Task: estimate the DD-PBE0 result for vanadium replacing Bi in eulytite (Bi₄Si₃O₁₂) (1 in 8).
Answer: computed highest occupied to lowest unoccupied eigenvalue gap 4.086 eV, total spin moment per cell 2 μB and largest local magnetic moment (spin contribution) 1.861 μB

Task: estimate the r2SCAN+SOC result for a neutral Rh vacancy in NbRh2Zn [I4/mmm] (32-atom cell, from the pure elements) (remark: doubtful: it includes the strain energy of another functional's geometry).
Answer: formation enthalpy 2.6 eV

Task: estimate the r2SCAN-L result for Lu substituting for U in UV2 [Fd-3m] (1 in 8).
Answer: electronic DOS in a window of about ±0.4 eV centered on the Fermi energy 1.774 states/eV per atom

Q: What does N12 give for a (100) slab of Zn₂CdMg₂S₅ [I4̄m2, #119] (7.8 Å film) (remark: doubtful: it includes the strain energy of another functional's geometry)?
A: The surface formation energy is 0.4 J m-2.

Q: What does HSE06 give for Cu replacing Mg (Cu_{Mg}) (site 3 of 3) in AlPt₃Mg₂ [Cmmm, #65] (1 in 12)?
A: The ΔE_sub is 1.0 eV.

Q: What does r2SCAN+rVV10 give for PtNb₂Si₂ [C2/m, #12]?
A: The electronic DOS in a window of about ±0.4 eV centered on the Fermi energy is 0.366 states/eV per atom.

Task: estimate the HSE06 result for a (101̄0) slab of Al₃Cu₂PtZr₃ [P6̄2m, #189] (22.7 Å film).
Answer: electron work function 3.2 eV

Q: What does r²SCAN give for a neutral Si vacancy in TiWSi [Pnma] (24-atom cell)?
A: The electronic DOS in a window of about ±0.4 eV centered on the Fermi energy is 0.502 states/eV per atom.

Task: estimate the HSE06 result for Fe replacing Ir (Fe_{Ir}) in PdIrLa₂ [Fm3̄m, #225] (1 in 8) (remark: doubtful: the run may have ended in a false, metastable or unconverged electronic or spin state).
Answer: electronic DOS in a window of about ±0.4 eV centered on the Fermi energy 0.543 states/eV per atom, spin polarisation near the Fermi level -13.57 %, total spin moment per cell 1.458 μB and largest local magnetic moment (spin contribution) 2.795 μB

Q: What does HSE06 give for a (001) film of BiF₂Cl (about 14 Å thick (on the ordered crystal's own axes), with Br for the outermost F)?
A: The computed lowest direct bandgap is 4.121 eV.

Task: estimate the GGA-PBEsol result for a (101) film of Co₂BaN₂ (about 8 Å thick (on the ordered crystal's own axes), with Fe for the outermost Co).
Answer: electron work function 3.3 eV

Task: estimate the vdW-DF2 result for a (010) slab of SnPbSSe [Cm, #8] (12.6 Å film).
Answer: CBM depth below vacuum 3.8 eV

Q: What does HSE03 give for Al2Co2Ni2CuAg [Cmmm] (remark: doubtful)?
A: The enthalpy of mixing ΔH_mix from the Pmmm end members AlCoNiCu and AlCoNiAg is 8.275 meV atom⁻¹.

Q: What does MEAM (force field) give for CuAg₅ [Amm2, #38]?
A: The Hill shear modulus is 34.10 GPa, the VRH Young's modulus is 93.26 GPa, the Voigt-Reuss-Hill Poisson ratio ν_VRH is 0.367, the isotropic aggregate V_P is 3.956 km/s, the v_t (polycrystal) is 1.811 km/s and the Debye temperature from elastic constants is 240.9 K.

Task: estimate the GGA-PBEsol result for Pt₂PdF₉ [P321, #150].
Answer: crystallographic density D_x 6.229 g/cc, average nearest-neighbor distance 1.986 Å, a 5.303 Å, unit cell dimension c 7.308 Å, average bond length from Pd to its 6 closest atoms 2.144 Å and average bond length from Pt to its 6 closest atoms 1.989 Å

Task: estimate the r²SCAN result for Cr replacing W (Cr_{W}) in D019 Ir₃W (1 in 6).
Answer: electronic DOS in a window of about ±0.4 eV centered on the Fermi energy 0.609 states/eV per atom, total spin moment per cell 0.001 μB and largest local magnetic moment (spin contribution) 0.002 μB

Task: estimate the GGA-PBEsol result for a neutral vacant C site (Va_{C}) (site 4 of 4) in GeSi₃C₃Sn [C2, #5] (32-atom cell).
Answer: computed highest occupied to lowest unoccupied eigenvalue gap 0.000 eV

Task: estimate the HSE06 result for a (001) slab of Y₂Ge₃ [Immm, #71] (8.3 Å film).
Answer: electron work function 2.2 eV

Task: estimate the HISS result for the (100) surface of MgAg2GeSe4 [I-4] (8.9 Å film).
Answer: computed lowest direct bandgap 2.382 eV

Q: What does GGA-PBEsol give for Ru replacing vanadium (Ru_{V}) in A15 PtV₃ (1 in 24)?
A: The ΔE_sub is 0.2 eV.

Q: What does HLE16 give for a neutral vacant N site (Va_{N}) (site 2 of 8) in Al₄InSc₃N₈ [Pm, #6] (48-atom cell)?
A: The total spin moment per cell is 0.996 μB and the largest local magnetic moment (spin contribution) is 0.231 μB.

Q: What does r²SCAN give for Co₂Cu₂Lu₂AsP₃ [C2, #5]?
A: The mean atomic volume is 14 Å³ per atom.

Q: What does GGA-PBEsol give for a (001) slab of CoVAs [Pnma, #62] (3.4 Å film)?
A: The computed bandgap energy is 0.0 eV.

Q: What does r2SCAN+D3(BJ) give for In replacing Sn (In_{Sn}) (site 2 of 4) in Sn₄S₇Te [Pm, #6] (12.5% In)?
A: The a is 6.477 Å, the b lattice parameter is 3.672 Å, the unit cell dimension c is 11.99 Å, the mean distance between the dopant and its 6 nearest neighbours is 2.621 Å and the lattice volume change on a per-atom basis is -2.270 %.